Calculated properties

Formula & Case & Method & Remark & Result \\
\hline
bare ruthenium(0001) & reaction HfCp2Cl2 → Hf(C5H5)2Cl* + Cl* (HfCp2Cl2 = dichlorobis(cyclopentadienyl)hafnium) at a full inhibitor layer of acetic acid (bound by AcOH → C2H3O2* + ½ H2; 7.6 per nm²), cell footprint 1.57 nm² & rev-vdW-DF2//r²SCAN+rVV10 & not checked against measurements; a surface atom is drawn up, over an unknown barrier; an inhibitor lifts off the surface, over an unknown barrier; from a constrained structure, not a true saddle; includes a rearrangement of the surface; the inhibitors move aside, over an unknown barrier & E_TS − E(separated reactants) 3.79 eV; surface reaction barrier starting from the adsorbed state 4.18 eV; increase in TS energy caused by the inhibitor, relative to the uninhibited surface, each at its best site 5.51 eV \\
amorphous HfO2 film surface with an areal OH density of 6.7/nm² & reaction O-H* + Mo(C6H6)2 → O-Mo(C6H6)(C6H6·H)*, cell footprint 1.19 nm² & HSE06-D3(BJ)//r²SCAN+rVV10 & r2SCAN+rVV10 missed its lab check on barriers; a lower path may exist; a structure isn't fully relaxed; one patch of a glass that a learned potential made & E_TS − E(separated reactants) 0.57 eV \\
amorphous Ga2O3 & reaction Ga-O + H2O → Ga-OH + H-O of one molecule with one Ga-O bond, at one 1.84 Å bond picked as typical, with the attacked Ga bonded to 5 O, and the leaving O to 3 Ga at angles of 99° and 129° to the bond & PBE0-D3(BJ) on r²SCAN+rVV10 geometries & barely checked against measurements; a learned potential made the glass; other bonds change too; probably about 0.2 eV too low, to judge by coupled cluster on molecules; the search is unsure in glasses with a metal; the attacked bond doesn't fully break & transition state energy E_TS (referenced to the free gas and pristine glass) 1.15 eV \\
amorphous Al2O3 with 7.2 OH per nm² & reaction [C6H6N]* + MoOCl4 → Cl* + [C6H6N]MoOCl3 at a full inhibitor layer of aniline (bound by aniline + OH* → C6H6N* + H2O; 4.5 per nm²), less one molecule per cell,, 1.11 nm² cell & r²SCAN+rVV10 & not checked against measurements; from a constrained structure, not a true saddle; one patch of a glass that a learned potential made; the slab has a lower form & E_TS − E(separated reactants) -0.50 eV; surface reaction barrier starting from the adsorbed state 0.75 eV \\
BPSG with an atomic ratio B:P:Si = 3:2:14 (modeled as Si28B6P4O75) & reaction B-O + H2O → B-OH + H-O of one molecule with one B-O bond, lowest among the bonds of this kind examined & PBE0-D3(BJ) on r²SCAN+rVV10 geometries & barely checked against measurements; the glass is a bond-switching model; probably about 0.2 eV too low, to judge by coupled cluster on molecules & transition state energy E_TS (referenced to the free gas and pristine glass) 0.34 eV \\
a-WO3 surface (4.1 OH nm⁻²) representing the native oxide of tungsten & reaction Ru(tmm)(CO)3 → Ru(tmm)(CO)2* + CO (Ru(tmm)(CO)3 = tricarbonyl(trimethylenemethane)ruthenium) at a full inhibitor layer of (dimethylamino)trimethylsilane (bound by SiMe3(NMe2) + H* → SiC3H9* + C2H7N; 2.7 per nm²), less one molecule per cell,, cell footprint 1.46 nm² & rev-vdW-DF2//r²SCAN+rVV10 & not checked against measurements; an unconfirmed saddle; one patch of a glass that a learned potential made & E_TS − E(separated reactants) 1.09 eV; surface reaction barrier starting from the adsorbed state 1.73 eV; increase in TS energy caused by the inhibitor, relative to the uninhibited surface, each at its best site 0.03 eV \\
hexagonal-phase La2O3(0001) hydroxylated to 10.0 OH groups/nm² & reaction aniline → NHPh* + H* (by N-H scission), cell footprint 1.20 nm² & rev-vdW-DF2//r²SCAN+rVV10 & r2SCAN+rVV10 missed its lab check on barriers; the slab has a lower form; the surface has many forms, and lower ones may exist & E_TS − E(separated reactants) -0.57 eV \\
bare molybdenum(110) & reaction Mo(PhEt)2 → C16H19Mo* + H* (by C-H scission; Mo(PhEt)2 = bis(ethylbenzene)molybdenum) at a full inhibitor layer of butanal (bound by butanal → C4H7O* + ½ H2; 5.9 per nm²), less one molecule per cell,, cell footprint 1.54 nm² & rev-vdW-DF2//r²SCAN+rVV10 & not checked against measurements & E_TS − E(separated reactants) 1.47 eV; surface reaction barrier starting from the adsorbed state 2.02 eV; increase in TS energy caused by the inhibitor, relative to the uninhibited surface, each at its best site 4.55 eV; energy of the adsorbed products relative to the separated reactants 0.58 eV \\
bare copper(111) & reaction C2H3O2* + H2O → AcOH + OH* at a full inhibitor layer of acetic acid (bound by AcOH → C2H3O2* + ½ H2; 6.7 per nm²), cell footprint 1.48 nm² & RPBE//r²SCAN+rVV10 & r2SCAN+rVV10 missed its lab check on layers' densities and losses & E_TS − E(separated reactants) 1.11 eV; energy of the adsorbed products relative to the separated reactants 0.56 eV; reaction energy from the separated reactants to the separated products -0.18 eV; product desorption energy -0.74 eV \\
a-SiCN:H (39 at.% H, Si36N22C28H54) & reaction Si-N + HBr → Si-Br + H-N of one molecule with one Si-N bond, for cleavage of one 1.79 Å bond chosen for its low final-state energy, with attack on Si bound to 4 N and the leaving N bridging 3 Si at 112° and 127° to the cleaved bond & r²SCAN on r²SCAN+rVV10 geometries & barely checked against measurements; the glass is a bond-switching model; probably about 0.2 eV too low, to judge by coupled cluster on molecules & transition state energy E_TS (referenced to the free gas and pristine glass) 3.94 eV; reaction barrier measured from the molecule's most stable state beside the bond 4.02 eV \\
hydroxylated m-ZrO2(-111) surface (4.5 bridging OH/nm²) & reaction O-H* + HfCl4 → O-HfCl3* + HCl at a full inhibitor layer of aniline (bound by aniline + OH* → C6H6N* + H2O; 2.3 per nm²), less one molecule per cell,, cell footprint 1.33 nm² & r²SCAN+rVV10 & not checked against measurements; from a constrained structure, not a true saddle; the true top may be higher & E_TS − E(separated reactants) -1.97 eV; surface reaction barrier starting from the adsorbed state 0.93 eV; increase in TS energy caused by the inhibitor, relative to the uninhibited surface, each at its best site 0.39 eV \\
porous organosilicate glass (SiCOH) with a CH3:Si ratio of 2:3 (Si27C18O45H54 model) & reaction Si-O + HBr → Si-Br + H-O of one molecule with one Si-O bond, for one reaction site picked to give a low-energy product, where O joining 2 Si at 151° is displaced from Si bonded to 3 O and 1 C, breaking a 1.63 Å bond & r²SCAN on r²SCAN+rVV10 geometries & barely checked against measurements; the glass is a bond-switching model; probably about 0.2 eV too low, to judge by coupled cluster on molecules & transition state energy E_TS (referenced to the free gas and pristine glass) 1.09 eV; reaction barrier measured from the molecule's most stable state beside the bond 1.25 eV \\
amorphous SiO2 surface with 1.4 free OH/nm² & etch step (*O)3Si(OH) + HF(g) + HF(g) → (*O)2SiF(OH) + *OH + HF(g) (HF breaking the Si-O back bond, with a second HF as the proton's relay), Si site with initial Si-O bond lengths of 1.62, 1.63, 1.65 and 1.66 Å, cleavage of the 1.66 Å bond, 1.45 nm² surface cell & HSE06-D3(BJ)//r²SCAN+rVV10 & r2SCAN+rVV10 missed its lab check on barriers; a higher saddle may lie on the way; one patch of a glass that a learned potential made; one site of one small amorphous model; the surface is metastable, as it has a lower form & relative TS energy (separated reactants = 0) -0.22 eV; backward activation energy E_a,b (adsorbed products as reference) 2.25 eV \\
bare (100) face of TiN & reaction MoCl5 → MoCl4* + Cl* at a full inhibitor layer of hexanethiol (bound by HexSH → C6H13S* + ½ H2; 5.6 per nm²), less one molecule per cell,, cell footprint 1.78 nm² & rev-vdW-DF2//r²SCAN+rVV10 & not checked against measurements; from a constrained structure, not a true saddle; the inhibitors move aside, over an unknown barrier; the top may be a constrained point on the way into the layer & E_TS − E(separated reactants) -0.31 eV; increase in TS energy caused by the inhibitor, relative to the uninhibited surface, each at its best site 4.52 eV \\
a-Si3N4 surface bearing 4.3 NH2 groups and 4.3 NH groups per nm² & reaction N-H* + Hf(NMe2)4 → N-Hf(NMe2)3* + HNMe2 (Hf(NMe2)4 = tetrakis(dimethylamido)hafnium) at a full inhibitor layer of hexafluoroacetylacetone (enol) (bound by Hhfac + NH2* → C5HO2F6* + NH3; 1.7 per nm²), cell footprint 1.16 nm² & r²SCAN+rVV10 & not checked against measurements; its edge-sharing tetrahedra may be unusually reactive; one patch of a glass that a learned potential made; the slab has a lower form & E_TS − E(separated reactants) 1.13 eV; surface reaction barrier starting from the adsorbed state 1.89 eV; increase in TS energy caused by the inhibitor, relative to the uninhibited surface, each at its best site 2.04 eV; reaction energy from the separated reactants to the separated products 1.44 eV \\
bare tungsten(110) & reaction MoCl5 → MoCl5* (between the inhibitors) at a full inhibitor layer of C6H6 (bound by C6H6 → C6H5* + ½ H2; 2.7 per nm²), cell footprint 1.48 nm² & rev-vdW-DF2//r²SCAN+rVV10 & not checked against measurements; the inhibitors move aside, over an unknown barrier; the top may be a constrained point on the way into the layer & E_TS − E(separated reactants) -0.14 eV \\